Calculated properties

When YMn2PN(100) (Cmcm, No. 63) (3.6 Å thick) is calculated with PBEsol+SOC, the work function is 3.7 eV. When Sr3Au4Al2 (C2/m, No. 12) is calculated with r2SCAN+D3(BJ)+SOC, the density of states within about 0.4 eV of the Fermi level is 0.497 states/eV per atom. When CuAu-type LiBi(110) (7.1 Å thick) is calculated with r2SCAN+SOC, the calculated band gap is 0.0 eV. Experiment gives bulk LiBi (α, L1_0, P4/mmm) a band gap of 0 eV (a metal, no gap). We ran PET-OMat-S (machine-learned potential) on LaZnNiGe2 (I-4m2, No. 119) and found that its elastic constant C44 is 32.08 GPa, its Poisson's ratio (Hill average) is 0.309, its longitudinal speed of sound in a polycrystal is 4.443 km/s, its transverse speed of sound in a polycrystal is 2.337 km/s and its elastic Debye temperature is 294.4 K. When Se substituting for Ru in Ca2Ru2O7 (I41/amd) (1 in 8) is calculated with r2SCAN+rVV10, the density of states within about 0.4 eV of the Fermi level is 0.577 states/eV per atom. We ran r2SCAN+SOC on RuRh4Al5 (P4/mmm, No. 123) and found that its density of states within about 0.2 eV of the Fermi level is 0.216 states/eV per atom. When Sc2PAs (R-3m, No. 166) is calculated with DFT (r2SCAN), the density of states within about 0.4 eV of the Fermi level is 0.117 states/eV per atom. When Mg2CdZnSe4 (Cm) is calculated with DFT (r2SCAN), the volume is 26 Å³ per atom.